Simulation summary

Crystal & Space group & Method & Remark & Net magnetic moment [μB/atom] \\
\hline
FePt2Mn & Pmmm & WC & not the ground state & 1.74 \\